Formula & Symmetry & Case & Functional & Remark & Arrhenius activation energy at 300 °C of the net-transport (not tracer) diffusivity of Si (in the basal plane) [eV] & Log10 of the net-transport (not tracer) diffusivity of Si in cm²/s at 100 °C (in the basal plane) & Log10 of the net-transport (not tracer) diffusivity of Si in cm²/s at 300 °C (in the basal plane) & Log10 of the net-transport (not tracer) diffusivity of Si in cm²/s at 400 °C (in the basal plane) & Prefactor of the net-transport (not tracer) diffusivity of Si (in the basal plane) [cm²/s] & Activation volume of the net-transport (not tracer) diffusivity of Si (in the basal plane) [atomic volumes] \\
\hline
WSi2 (tungsten disilicide) & I4/mmm, no. 139 & stoichiometric crystal & r2SCAN + transition-state theory with r2SCAN vibrations & this method missed its lab check on diffusion in compounds; may not be converged with the cell's size; a lower path may exist & 2.68 & -37.4 & -24.7 & -21.2 & 0.08 & 0.90 \\